DFT results

Compound, Space group, Functional, 365 nm k value of the film, "n (film, λ = 365 nm)"
CaPtP, Pmc21, "r2SCAN+rVV10, with independent particles", 1.94, 2.63
Mg6Cu16Si7, Fm-3m, "r2SCAN, with independent particles", 3.42, 2.03
YFeAl, P-62m, "r2SCAN, with independent particles", 2.76, 2.03
AgSn2Te3, P-3m1, "r2SCAN, with independent particles", 3.89, 1.74
Y3Au3Sb4, I-43d, "r2SCAN+rVV10 with the gap of HSE06, with independent particles", 3.25, 3.05
MgZr2, R-3m, "r2SCAN, with independent particles", 3.26, 1.89
La3Te2S, P-3m1, "r2SCAN+rVV10, with independent particles", 0.71, 2.42
Ti3CO3, P21/m, "r2SCAN, with independent particles", 0.86, 2.33
AcHg2In, Fm-3m, "r2SCAN+rVV10, with independent particles", 3.33, 1.65
Ni6Sn2Sb, I4mm, "r2SCAN+rVV10, with independent particles", 2.18, 2.28
MnCoB3, Cmcm, "r2SCAN, with independent particles", 2.32, 2.41
Tm5Sb2, Cmcm, "r2SCAN, with independent particles", 2.00, 2.68
Ho5GaS4, I4/m, "r2SCAN, with independent particles", 1.50, 1.95
TiV2O7, Pa-3, "r2SCAN+U with the gap of HSE06, with independent particles", 0.01, 2.63
Co2AlSi, Fm-3m, "r2SCAN, with independent particles", 2.39, 2.38
Cs4IrO4, C2/m, "r2SCAN with the gap of HSE06, with independent particles", 0.02, 2.22
antiperovskite Co3InN, -, "r2SCAN, with independent particles", 1.96, 3.02
ScPd4Al3, R-3m, "r2SCAN, with independent particles", 1.90, 2.16
Fe3GaGe2, P6/mmm, "r2SCAN, with independent particles", 2.43, 2.73
CaScSbTe, P63mc, "r2SCAN+rVV10 with the gap of HSE06, with independent particles", 1.68, 3.16
Ca2Rh3P, R-3m, "r2SCAN, with independent particles", 2.21, 1.74
SmNi2Sb2, P4/nmm, "r2SCAN, with independent particles", 2.09, 2.51
CaMg3Ti4O12, Im-3, "r2SCAN+U with the gap of HSE06, with independent particles", 0.00, 2.52
GdPt2Ga2, P4/nmm, "r2SCAN, with independent particles", 2.02, 2.32
Mn3WO6, R-3, "r2SCAN+U with the gap of HSE06, with independent particles", 0.72, 2.67
Na2Sr6Ir, Fm-3m, "r2SCAN, with independent particles", 1.56, 0.99
Ca2Pt6Si, C2/m, "r2SCAN, with independent particles", 2.68, 2.05
HoCo2Ge2, I4/mmm, "r2SCAN, with independent particles", 1.96, 2.57
YAgIn2, I4/mmm, "r2SCAN, with independent particles", 2.83, 1.63
Mg3Zn2Ga3, Cmcm, "r2SCAN, with independent particles", 4.08, 1.23
Ti5NbMn4, P4/mmm, "r2SCAN, with independent particles", 3.22, 3.36
Y2IrSn2, C2/m, "r2SCAN, with independent particles", 2.19, 2.55